Computed values

Task: estimate the PBE+D3(BJ) result for NbSSe in Cm.
Answer: DOS within ~0.4 eV of E$_{F}$ 0.665 states/eV per atom

Q: What does rev-vdW-DF2 give for FeI$_{2}$ in P$\bar{3}$m1, #164?
A: The DOS within ~0.4 eV of E$_{F}$ is 1.031 states/eV per atom and the largest local spin magnetic moment μ$_{spin}$ is 3.339 μ_B.
In the lab, it shows an ordered moment of 3.7 μB (CdI2 type, for Fe).

Task: estimate the LDA result for CoNi3Si8 in Pmmm.
Answer: DOS within ~0.4 eV of E$_{F}$ 0.212 states/eV per atom

Q: What does WC give for MgScZr$_{6}$Si$_{8}$ in C2, #5?
A: The DOS within ~0.4 eV of E$_{F}$ is 0.415 states/eV per atom and the formation energy referenced to the Imm2 phases of ScZr$_{3}$Si$_{4}$ and MgZr$_{3}$Si$_{4}$ is 7.306 meV per atom.

Q: What does LDA give for As substituting for Te in SnTe2 in Pa-3 (1 in 16)?
A: The DOS within ~0.4 eV of E$_{F}$ is 0.306 states/eV per atom.

Task: estimate the GGA-PBE result for Sn substituting for As in ZnSiAsBi in R3m (1 in 7).
Answer: DOS within ~0.4 eV of E$_{F}$ 0.162 states/eV per atom

Task: estimate the PW91 result for Cl substituting for N (site 2 of 2) in Ti4CN3 in Pmmm (16.7% Cl).
Answer: DOS within ~0.4 eV of E$_{F}$ 0.420 states/eV per atom

Task: estimate the rVV10 result for an As substitutional on S in ordered CdS$_{0.5}$Se$_{0.5}$ in P4/nmm, #129 (1 out of 8).
Answer: DOS within ~0.4 eV of E$_{F}$ 0.318 states/eV per atom

Task: estimate the r²SCAN result for an In substitutional on Si (site 4 of 9) in ordered Ge$_{0.5}$Si$_{4.5}$C in Cm, #8 (1 out of 18).
Answer: DOS within ~0.4 eV of E$_{F}$ 0.165 states/eV per atom

Q: What does r²SCAN give for bcc Au?
A: The DOS within ~0.4 eV of E$_{F}$ is 0.273 states/eV per atom.

Task: estimate the GGA-PBE result for a La substitutional on Ba in Ba$_{2}$YCu$_{3}$O$_{8}$ in P4/mmm, #123 (1 out of 4).
Answer: DOS within ~0.4 eV of E$_{F}$ 0.389 states/eV per atom

Task: estimate the PBE+rVV10L result for Sb substituting for Te in NbWSe2Te2 in P-6m2 (12.5% Sb).
Answer: DOS within ~0.4 eV of E$_{F}$ 0.429 states/eV per atom

Q: What does vdW-DF give for TaWN$_{2}$ in Pmm2, #25?
A: The DOS within ~0.4 eV of E$_{F}$ is 0.398 states/eV per atom.

Task: estimate the vdW-DF result for a N substitutional on O (next to 1 Ir and 2 Ti) in TiIrO$_{4}$ in Cmmm, #65 (1 out of 16).
Answer: DOS within ~0.4 eV of E$_{F}$ 0.397 states/eV per atom

Q: What does LDA (VWN) give for ordered PtS$_{1.4}$Se$_{0.6}$ in P3m1, #156?
A: The DOS within ~0.4 eV of E$_{F}$ is 0.186 states/eV per atom.

Task: estimate the r²SCAN result for a neutral native Si interstitial in CoNiSi$_{4}$ in P$\bar{1}$, #2 (calculated in a cell of 36 atoms).
Answer: DOS within ~0.4 eV of E$_{F}$ 0.171 states/eV per atom

Q: What does GGA-PBE give for a P substitutional on C (next to 2 Hf and 4 Ta) in HfTa$_{3}$C$_{4}$ in R$\bar{3}$m, #166 (+3% (111) epitaxial strain, dopant fraction 1/16)?
A: The DOS within ~0.4 eV of E$_{F}$ is 0.321 states/eV per atom.

Task: estimate the PBE+D3(BJ) result for a neutral H interstitial in HfTiS2Se2 in P-3m1 (24-atom cell) (remark: doubtful: the average over energy may be far from the value at the Fermi level itself, and can even change the other way).
Answer: DOS within ~0.4 eV of E$_{F}$ 0.299 states/eV per atom

Q: What does rev-vdW-DF2 give for a P substitutional on Se (site 1 of 6) in PdTaNbSe$_{6}$ in Cm, #8 (1 out of 30)?
A: The DOS within ~0.4 eV of E$_{F}$ is 0.252 states/eV per atom.

Task: estimate the GGA-PBEsol result for a neutral vacancy on the Mn sublattice (12-fold site) in Mn$_{2}$As in P4/nmm, #129 (calculated in a cell of 24 atoms).
Answer: DOS within ~0.4 eV of E$_{F}$ 0.750 states/eV per atom, spin polarization ratio near the Fermi energy -19.33 %, cell spin magnetic moment 36.11 μ_B and largest local spin magnetic moment μ$_{spin}$ 2.923 μ_B

Q: What does PBE+D3(BJ) give for a neutral S antisite on the Se site in Janus PtSSe (calculated in a cell of 27 atoms) (remark: doubtful)?
A: The DOS within ~0.4 eV of E$_{F}$ is 0.192 states/eV per atom.

Q: What does GGA-PBEsol give for a Cr substitutional on Co in CoFe$_{2}$O$_{4}$ in Fd$\bar{3}$m, #227 (doped with 25% chromium) (remark: doubtful: the run may have ended in a false, metastable or unconverged electronic or spin state)?
A: The DOS within ~0.4 eV of E$_{F}$ is 0.902 states/eV per atom, the spin polarization ratio near the Fermi energy is -53.96 % and the largest local spin magnetic moment μ$_{spin}$ is 2.375 μ_B.

Task: estimate the LDA result for a neutral O interstitial in Hf5CN4 in R-3m (30-atom cell).
Answer: DOS within ~0.4 eV of E$_{F}$ 0.222 states/eV per atom

Task: estimate the GGA-PBE result for a neutral vacancy on the Nb sublattice in ZrNb$_{2}$CN$_{2}$ in I4/mmm, #139 (calculated in a cell of 30 atoms).
Answer: DOS within ~0.4 eV of E$_{F}$ 0.337 states/eV per atom